Ba3CaRu2O9 (barium calcium ruthenium oxide) (space group P-3m1), 300 K / r2SCAN meta-GGA / median free path (heat carriers): 31 nm / median speed (heat carriers): 2.8 km/s / median lifetime (heat carriers): 9.6 ps
intermetallic MgTiRhAl (space group F-43m), 600 K / r2SCAN meta-GGA / median free path (heat carriers): 17 nm / median speed (heat carriers): 3.2 km/s / median lifetime (heat carriers): 4.8 ps